First-principles data

the reaction (EtCp)* → cyclo[C(CHCH3)CHCHCHCH]* + H* on Ni/Si-terminated NiSi(010) (axes b < a < c)
functional: optB88-vdW//rev-vdW-DF2
remark: the same calculation in rev-vdW-DF2 missed its lab check
activation barrier relative to the adsorbed reactant: 0.73 eV

reaction NiCp(NO)* → Ni(NO)* + (Cp)* on Ni-terminated δ-Ni2Si(100) (axes b < a < c) precovered with 3.8 Cl per nm², lateral cell area: 1.05 nm²
functional: rev-vdW-DF2
remark: this method missed its lab check on clean surfaces' barriers; the layer rearranges into a higher form than its reference, and a lower one may exist; an adsorbate's ring lies on the surface, and has nearly left its metal; the barrier may be too high, as the path starts above the reactants' lowest state
activation barrier relative to the adsorbed reactant: 1.25 eV

the reaction Rh(C2H4)2(acac)* → Rh(CH3C(O)CHC(CH2)O)(C2H4)2* + H* on Rh(111) precovered with 5.7 NH per nm², 1.57 nm² cell, acac: acetylacetonate
functional: optB88-vdW//rev-vdW-DF2
remark: the same calculation in rev-vdW-DF2 missed its lab check on clean surfaces' barriers; the barrier may be far too high, as the path may not begin at the reactant's lowest pose
activation barrier relative to the adsorbed reactant: 1.47 eV

decomposition of adsorbed CoH(PF$_3$)$_3$ to adsorbed CoH(PF$_3$)$_2$ and adsorbed PF$_3$ on Co/Si-terminated CoSi$_2$(110)
functional: RPBE//rev-vdW-DF2
activation barrier relative to the adsorbed reactant: 0.65 eV

the reaction Mo(PhEt)2* → Mo(PhEt)* + PhEt* on Mo(110) precovered with 9.1 CO per nm², 1.75 nm² cell, PhEt: ethylbenzene
functional: rev-vdW-DF2
remark: this method missed its lab check on clean surfaces' barriers; includes a transfer of charge that depends on the cell, and is probably overstated; the path may rise further; only an estimate, as no saddle converged
activation barrier relative to the adsorbed reactant: 0.96 eV

the reaction SiCl2CH3* → CH3* + SiCl2* on Mo/Si-terminated tetragonal MoSi2(110)
functional: optB88-vdW//rev-vdW-DF2
remark: the same calculation in rev-vdW-DF2 missed its lab check
activation barrier relative to the adsorbed reactant: 1.42 eV

conversion of Mo((CH$_3$)$_3$CN)2(NH$_3$)* to Mo((CH$_3$)$_3$CN)2(NH$_2$)* + H* on the Mo/N-terminated (001) facet of β-Mo$_2$N
functional: r2SCAN+rVV10//rev-vdW-DF2
remark: the same calculation in rev-vdW-DF2 missed its lab check; the program warned about an electronic state
activation barrier relative to the adsorbed reactant: 0.95 eV

surface decomposition of Ni(CH$_2$CHCH$_2$)* to Ni(CH$_2$CHCH)* + H* on the Al termination of Ni$_2$Al$_3$(10$\bar{1}$1)
functional: optB88-vdW//rev-vdW-DF2
remark: the same calculation in rev-vdW-DF2 missed its lab check
activation barrier relative to the adsorbed reactant: 1.03 eV

Ta(CH$_3$)(NH)Cl* dissociation into Ta(CH$_3$)Cl* + NH* on the nitrogen-terminated (10$\bar{1}$1) surface of ε-TaN
functional: r2SCAN+rVV10//rev-vdW-DF2
remark: the same calculation in rev-vdW-DF2 missed its lab check; the saddle has no imaginary mode on a rigid slab
activation barrier relative to the adsorbed reactant: 1.05 eV

the reaction CH3CHCH2* → CH2CHCH2* + H* on Al/Cu-terminated θ-CuAl2(101)
functional: RPBE//rev-vdW-DF2
remark: the reactant is unbound in this method, so this means little
activation barrier relative to the adsorbed reactant: 0.59 eV

the reaction Ru(tmm)(CO)* → Ru(tmm)* + CO* on Al/Ru-terminated RuAl(110), tmm: trimethylenemethane
functional: RPBE//rev-vdW-DF2
activation barrier relative to the adsorbed reactant: 0.27 eV

reaction Hf(CH3O)(MeCp)2(NH2)* → Hf(CH3O)(MeCp)2(NH)* + H* on Hf/N-terminated HfN(100)
functional: RPBE//rev-vdW-DF2
activation barrier relative to the adsorbed reactant: 1.36 eV